Computed values

* BaPtAuAl5 intermetallic (Imm2): r2SCAN ε″ (interband, 0.5 eV) 23, ε″ (interband, 0.75 eV) 31, ε″ (interband, 1 eV) 28, ε″ (interband, 1.25 eV) 24, ε″ (interband, 1.5 eV) 20, ε″ (interband, 2 eV) 20
* C2H8MnN10 (P2_1): r²SCAN+rVV10 shifted to the HSE06 gap n∞ 1.84, high-frequency dielectric constant ε∞ 3.37, refractive index at a wavelength of 589 nm 1.89, birefringence Δn at long wavelengths 0.422, optical anisotropy Δn (589 nm) 0.464, Abbe no. 22
* cerium americium oxide Ce4AmO10 (I4/mmm): r2SCAN calculated energy band gap 0.00 eV
* Y2Pt3AgSn4 intermetallic (P-4m2): r2SCAN number of electrons in occupied 5s states per Sn atom 1.4, band center ε_5s − EF of occupied Sn states -8.19 eV, number of electrons in occupied 5p states per Sn atom 2.9, band center ε_5p − EF of occupied Sn states -3.57 eV
* Fe4Rh3Pt2 intermetallic (C2/m): r2SCAN dNN(Fe–Rh) 2.52 Å, nearest-neighbour spacing d(Fe–Fe) 2.53 Å, dNN(Fe–Pt) 2.60 Å
* TiIr3Zn2 intermetallic (Cmmm): r2SCAN mean atoms-in-molecules (AIM) charge on Ti 1.64 e, mean atoms-in-molecules (AIM) charge on Ir -0.92 e, mean atoms-in-molecules (AIM) charge on Zn 0.56 e
* titanium nickel germanide TiNi15Ge4 (P4/mmm): r2SCAN product of resistivity and electron mean free path along the least favourable axis 36.6 ×10⁻¹⁶ Ω m²
* calcium platinum germanide Ca3Pt2Ge4 (C2/m): r2SCAN reflectance trough wavelength 490 nm, reflectance at the dip 44 %
* RbAgTeCl6 (P312): HSE06 calculated minimum direct band gap 3.73 eV, calculated SOC-corrected band gap 3.33 eV, calculated lowest direct bandgap including spin-orbit interaction 3.34 eV
* NaGeSe2 (P2/m): r²SCAN+rVV10 shifted to the HSE06 gap n∞ 2.44, high-frequency dielectric constant ε∞ 5.98, refractive index at a wavelength of 589 nm 2.65, birefringence Δn at long wavelengths 0.205, optical anisotropy Δn (589 nm) 0.237, direct absorption onset at α = 1 μm⁻¹ 1.58 eV
* Ir2AgZn9 intermetallic (P4/mmm): r2SCAN mean atoms-in-molecules (AIM) charge on Ir -1.02 e, mean atoms-in-molecules (AIM) charge on Ag -0.33 e, mean atoms-in-molecules (AIM) charge on Zn 0.26 e
* CsAgH2I4 (I222): r²SCAN+rVV10 energy offset between the first and second valence bands 0.05 eV
* titanium rhodium carbide Ti3RhC (Imma): r2SCAN plasma energy 3.32 eV, rms band velocity at the Fermi level 2.97 ×10⁵ m/s, resistivity–mean free path product (ρλ) 13.8 ×10⁻¹⁶ Ω m², smallest intraband plasma frequency 3.19 eV, maximum Drude plasma frequency 3.48 eV, ρ0λ along the best axis 12.8 ×10⁻¹⁶ Ω m²
* C11H13N3O9Zn (P-1): r²SCAN+rVV10 Vzz(Zn) -4.67 ×10²¹ V/m², ηQ(Zn) 0.85, Zn quadrupolar coupling magnitude 13.8 MHz, Zn NQR frequency ν_NQR (highest line) 3.74 MHz
* silver chromium oxide Ag2Cr2O7 (C2/m): r2SCAN band-gap shift per unit pressure -51.4 meV/GPa, calculated dE_g/d ln V 2.61 eV, bulk modulus of elasticity 50.7 GPa
* BaGaB4O8(OH)·H2O (P-1): r2SCAN number of electrons in occupied 5p states per Ba atom 5.9, DOS-weighted average of E − E_VBM over occupied Ba 5p states -9.97 eV, number of electrons in occupied 4s states per Ga atom 0.5, DOS-weighted average of E − E_VBM over occupied Ga 4s states -5.90 eV, number of electrons in occupied 4p states per Ga atom 0.8, DOS-weighted average of E − E_VBM over occupied Ga 4p states -3.74 eV